Computed values

a-InGaZnO4 at a low density of 5.24 g/cm³, O atom (bonded to 2 Ga and 1 Zn; to 2 Ga and 2 Zn without the defect; 2.70 Å from the defect) at an O vacancy holding two H (charge 0; as two H on metals; the missing O was bonded to 2 Ga and 1 Zn; nearest metals Ga at 1.7 Å, Ga at 1.9 Å, Zn at 3.4 Å, In at 3.9 Å and Ga at 4.1 Å) / r²SCAN (remark: such values missed their lab check; a learned potential made the glass) / nuclear quadrupole coupling constant C_Q of ¹⁷O: -4.45 MHz / EFG asymmetry parameter η: 0.67